- wurtzite AlN, silicon–yttrium defect pair (SiAl–YAl), charge +1, atom: N with 1 Si at 1.73 Å, 2 Al at 1.90 to 1.92 Å and 1 Y at 2.20 Å, 1.7 Å from the defect: PBEsol ΔSCF on r²SCAN geometries (remark: such values missed their lab check) core-level N 1s binding-energy shift (relative to the perfect crystal) 0.64 eV
- hexagonal GaN, lead at the gallium position (PbGa), charge -1, atom: N with 3 Ga at 1.89 Å and 1 Pb at 2.41 Å, 2.4 Å from the defect: r²SCAN ΔSCF (remark: such values missed their lab check) core-level N 1s binding-energy shift (relative to the perfect crystal) -1.58 eV, initial-state part of the N 1s shift (relative to the perfect crystal) -1.33 eV, final-state (screening) part of the N 1s shift (relative to the perfect crystal) -0.25 eV
- 0.25 ML O(hcp)/Ru(0001)-(2×2), N atom (bonded to 2 C and Hf, and to Ru of the surface) of intact adsorbed HfCp(NMe2)3, coverage 0.99 per nm²: RPBE ΔSCF on r²SCAN+rVV10 geometries (remark: not checked against measurements) core-level N 1s binding-energy shift (relative to N bonded to 2 C and Hf in gaseous HfCp(NMe2)3, a mean over 3 such atoms, after adding the adsorbate-free surface's work function) 0.26 eV
- bare Al(111), N atom (bonded to 2 C and Si) of intact adsorbed SiMe2(NMe2)2, coverage 0.91 per nm²: PBEsol ΔSCF on r²SCAN+rVV10 geometries (remark: not checked against measurements; the hole is probably overscreened in this small cell; a charge-transfer final state, so the main line may lie higher) core-level N 1s binding-energy shift (relative to N bonded to 2 C and Si in gaseous SiMe2(NMe2)2, after adding the adsorbate-free surface's work function) 0.58 eV
- bare monoclinic HfO2(001), N atom (bonded to 2 C and Hf, and to Hf of the surface; N-C 1.47 Å, N-Hf 2.29 Å, N-surface Hf 2.22 Å) of intact adsorbed HfCp(NMe2)3, coverage 0.95 per nm²: r²SCAN ΔSCF on r²SCAN+rVV10 geometries (remark: not checked against measurements; the surface is metastable, as it has a lower form; partly dissociated, with a bond stretched by over 18%; a bond of the surface opens) core-level N 1s binding-energy shift (relative to N bonded to 2 C and Hf in gaseous HfCp(NMe2)3, a mean over 3 such atoms) 0.32 eV, initial-state part of the N 1s shift (relative to N bonded to 2 C and Hf in gaseous HfCp(NMe2)3, a mean over 3 such atoms) 1.38 eV, final-state (screening) part of the N 1s shift (relative to N bonded to 2 C and Hf in gaseous HfCp(NMe2)3, a mean over 3 such atoms) -1.06 eV
- β-Si3N4 (0001) with surface densities of 6.0 nm⁻² for NH2 and 6.0 nm⁻² for NH, N atom (in a molecule with no bond to the surface; bonded to 2 C and Ta; one of 3 alike) of intact adsorbed Ta(NtBu)(NEt2)3, coverage 0.67 per nm²: PBEsol ΔSCF on r²SCAN+rVV10 geometries (remark: not checked against measurements) core-level N 1s binding-energy shift (relative to N bonded to 2 C and Ta in gaseous Ta(NtBu)(NEt2)3) -0.80 eV
- amorphous InGaZnO4 bearing 6.9 OH groups per square nanometer, N atom (in C8H19N2OW; bonded to C and W) of the adsorbed product of the step O-W(NtBu)2(NMe2)* + H2O → O-W(NtBu)2(OH)* + HNMe2 (earlier: W(NtBu)2(NMe2)2 binds at O-H and loses NMe2 as HNMe2), coverage 0.86 per nm²: r²SCAN ΔSCF on r²SCAN+rVV10 geometries (remark: not checked against measurements; one small patch, and a learned potential made the glass; the surface is metastable, as it has a lower form; the product may have lower forms) core-level N 1s binding-energy shift (relative to N bonded to C and W in gaseous W(NtBu)2(NMe2)2) 0.31 eV, initial-state part of the N 1s shift (relative to N bonded to C and W in gaseous W(NtBu)2(NMe2)2) 1.06 eV, final-state (screening) part of the N 1s shift (relative to N bonded to C and W in gaseous W(NtBu)2(NMe2)2) -0.75 eV
- hydroxylated β-Ga2O3(010), with 5.8 terminal OH and 5.8 bridging OH per nm², N atom (in C6H18N3Zr; bonded to 2 C and Zr; one of 2 alike) of the adsorbed product of the step O-H* + Zr(NMe2)4 → O-Zr(NMe2)3* + HNMe2, coverage 0.73 per nm²: HSE06 ΔSCF on r²SCAN+rVV10 geometries (remark: not checked against measurements; the product may have lower forms) core-level N 1s binding-energy shift (relative to N bonded to 2 C and Zr in gaseous Zr(NMe2)4) -0.74 eV